Computed values

Within DFT-PBEsol, a neutral Nb-on-In antisite in NbV4In [F-43m] (24-atom cell) is found to have a DOS within ~0.4 eV of E_F of 1.168 states/eV per atom.
S replacing Se in Pd5Se2 [P-1] (site fraction 1/8) was studied in r2SCAN+SOC, where its DOS within ~0.4 eV of E_F equals 0.591 states/eV per atom.
Se replacing Sb in a sheet of GeSbTe3 (site fraction 1/8) was studied in r2SCAN+SOC, where its DOS within ~0.4 eV of E_F equals 0.437 states/eV per atom.
Within DFT-r2SCAN, Ca2CoNiO2 [I-42m] is found to have a DOS within ~0.4 eV of E_F of 0.308 states/eV per atom, a near-E_F spin polarization of -81.85 % and a largest atomic spin magnetic moment of 1.191 μB.
Ca2N [R-3m] was studied in DFT-PBEsol, where its DOS within ~0.4 eV of E_F equals 0.308 states/eV per atom.
Rh substituting for Co (site 3 of 3) in Co3PtAl4 [P4/mmm] (1 in 12) was studied in DFT-HSE06, where its DOS within ~0.4 eV of E_F equals 0.243 states/eV per atom.
Ca replacing Sr in Sr3Rh2Zn [R-3c] (site fraction 1/12) was studied in DFT-PBEsol, where its DOS within ~0.4 eV of E_F equals 0.450 states/eV per atom.
Within r2SCAN+SOC, Pb replacing Ag (site 1 of 7) in Au3Ag7In2 [P3m1] (site fraction 1/28) (remark: doubtful: the cells may differ in a second way, such as a distortion that only some of them made, so their differences needn't come from the stated change) is found to have a DOS within ~0.4 eV of E_F of 0.313 states/eV per atom.
Within DFT-r2SCAN, Zr4ZnPd17Ag2 [I4mm] is found to have a DOS within ~0.4 eV of E_F of 0.340 states/eV per atom.
Within DFT-HSE06, As replacing P (next to 3 Mo and 3 Ta) in TaNbMo4P6 [P-6m2] (site fraction 1/18) is found to have a DOS within ~0.4 eV of E_F of 0.364 states/eV per atom.
Within rSCAN, Ga replacing Al in C38-type MnAlGe (site fraction 1/8) is found to have a DOS within ~0.4 eV of E_F of 0.362 states/eV per atom, a near-E_F spin polarization of 29.13 %, a cell spin magnetic moment of 19.08 μB and a largest atomic spin magnetic moment of 2.636 μB.
Al replacing Ga in BaPd3Ga2 [P6/mmm] (site fraction 1/12) was studied in DFT-r2SCAN, where its DOS within ~0.4 eV of E_F equals 0.309 states/eV per atom.